Simulation summary

## ε′-iron monohydride(11-20) slab, 3.9 Å thin film
r²SCAN results
DOS within ~0.2 eV of EF: 0.367 states/eV per atom
spin polarization near the Fermi level: -58.60 %
largest local spin magnetic moment μ_spin: 2.738 μ_B

## Hf2Zr3Rh3 (space group Immm), (100) surface, 6.8 Å film
HSE results
DOS within ~0.2 eV of EF: 0.724 states/eV per atom

## tetragonal Co4CuAl5(110) slab (space group P4/mmm, tetragonal), 8.0 Å thin film
GGA-PBEsol results
DOS within ~0.2 eV of EF: 0.664 states/eV per atom

## rhombohedral BaPd2Au(11-20) slab (space group R-3m, rhombohedral), 4.6 Å thin film
r2SCAN+SOC results
DOS within ~0.2 eV of EF: 0.515 states/eV per atom

## tetragonal BaCoAuP(100) slab (space group P4/nmm, tetragonal), 3.8 Å thin film
GGA-PBEsol results
DOS within ~0.2 eV of EF: 0.402 states/eV per atom
largest local spin magnetic moment μ_spin: 0.000 μ_B

## HfTiSiGe (space group P21/m), (010) surface, 7.4 Å film
GGA-PBEsol results
DOS within ~0.2 eV of EF: 0.655 states/eV per atom

## cubic VIr3 (space group Pm-3m, cubic)
HSE results
DOS within ~0.2 eV of EF: 0.324 states/eV per atom
⟨vF⟩: 6.983 10⁵ m/s

## tetragonal BaPd2Ag4 (space group I4/mmm, tetragonal)
HSE results
DOS within ~0.2 eV of EF: 0.238 states/eV per atom

## tetragonal Nb5W4Mo(101) slab (space group P4/mmm, tetragonal), 9.4 Å thin film
HSE results
DOS within ~0.2 eV of EF: 0.672 states/eV per atom

## tetragonal Pd2Ni (space group I4/mmm, tetragonal)
optB88-vdW results
DOS within ~0.2 eV of EF: 1.465 states/eV per atom
⟨vF⟩: 2.835 10⁵ m/s
spin polarization near the Fermi level: -74.86 %
largest local spin magnetic moment μ_spin: 0.893 μ_B

## rhombohedral KRuO3(10-11) slab (space group R-3m, rhombohedral), 17.9 Å thin film
r²SCAN results
DOS within ~0.2 eV of EF: 0.463 states/eV per atom

## Fe4Pd4Ni5, (100)-cut slab, approximately 9 Å thick, indexed in the ordered unit cell, with Pt on the outermost Fe sites
HISS results
remark: doubtful: the cells may be in different spin or electronic states, so their differences needn't come from the stated change
DOS within ~0.2 eV of EF: 0.187 states/eV per atom
spin polarization near the Fermi level: -9.24 %

## CoNi2Ga6 (space group P-3m1), (10-10) surface, 13.8 Å film
GGA-PBEsol results
DOS within ~0.2 eV of EF: 0.555 states/eV per atom

## ZrCoSi (space group P21/m), (010) surface, 3.8 Å film
GGA-PBEsol results
DOS within ~0.2 eV of EF: 0.823 states/eV per atom

## CaZnIn (space group P-62m), (10-10) surface, 18.8 Å film
r2SCAN+rVV10 results
DOS within ~0.2 eV of EF: 0.509 states/eV per atom

## tetragonal TiZnBi(001) slab (space group I4/mmm, tetragonal), 13.7 Å thin film
GGA-PBEsol results
DOS within ~0.2 eV of EF: 0.644 states/eV per atom

## HfTa2Nb2, (0001)-cut slab, approximately 10 Å thick, indexed in the ordered unit cell, with V on the outermost Ta sites
rev-vdW-DF2 results
DOS within ~0.2 eV of EF: 1.337 states/eV per atom
spin polarization near the Fermi level: -16.63 %
largest local spin magnetic moment μ_spin: 1.407 μ_B

## tetragonal MgSc3Ru2 (space group P4/mmm, tetragonal)
GGA-PBEsol results
remark: doubtful
DOS within ~0.2 eV of EF: 0.626 states/eV per atom

## monoclinic Ta2WMo6 (space group C2/m, monoclinic)
r2SCAN+SOC results
DOS within ~0.2 eV of EF: 0.460 states/eV per atom

## tetragonal TiVCrMn(110) slab (space group P4mm, tetragonal), 10.2 Å thin film
SG4 results
DOS within ~0.2 eV of EF: 1.266 states/eV per atom

## tetragonal BaMg2AuSi(100) slab (space group I4mm, tetragonal), 9.1 Å thin film
GGA-PBEsol results
DOS within ~0.2 eV of EF: 0.491 states/eV per atom

## cubic Co3Al(110) slab (space group Fm-3m, cubic), 7.9 Å thin film
r²SCAN results
DOS within ~0.2 eV of EF: 0.538 states/eV per atom
spin polarization near the Fermi level: -42.45 %
largest local spin magnetic moment μ_spin: 2.176 μ_B

## TiIrAl2, (100)-cut slab, thickness t ≈ 8 Å
HSE results
DOS within ~0.2 eV of EF: 0.313 states/eV per atom

## MoPt4 (space group I4/mmm), (110) surface, 3.9 Å film
r2SCAN+SOC results
DOS within ~0.2 eV of EF: 1.188 states/eV per atom

## cubic BaIr2(001) slab (space group P4332, cubic), 8.4 Å thin film
r²SCAN results
DOS within ~0.2 eV of EF: 0.643 states/eV per atom

## tetragonal Ba5Mg4Ga(110) slab (space group P4/mmm, tetragonal), 8.8 Å thin film
r2SCAN+SOC results
DOS within ~0.2 eV of EF: 1.024 states/eV per atom

## trigonal Ti2CoNi2Si4(11-20) slab (space group P3m1, trigonal), 3.8 Å thin film
HSE results
DOS within ~0.2 eV of EF: 0.415 states/eV per atom

## ScZrZn2, (010)-cut slab, parent-cubic {110} orientation, thickness of about 14 Å, with replacement of the outermost scandium by lutetium
GGA-PBEsol results
DOS within ~0.2 eV of EF: 0.837 states/eV per atom

## tetragonal Zr5TiZn4(110) slab (space group P4/mmm, tetragonal), 9.2 Å thin film
r²SCAN results
DOS within ~0.2 eV of EF: 0.845 states/eV per atom

## monoclinic NbIr (space group P21/m, monoclinic)
HSE results
DOS within ~0.2 eV of EF: 0.503 states/eV per atom
⟨vF⟩: 6.278 10⁵ m/s

## monoclinic SnSeTe(100) slab (space group C2/m, monoclinic), 17.5 Å thin film
optB86b-vdW results
DOS within ~0.2 eV of EF: 0.390 states/eV per atom

## Nb8W2Mo (space group C2/m), (110) surface, 8.5 Å film
MS0 results
DOS within ~0.2 eV of EF: 0.892 states/eV per atom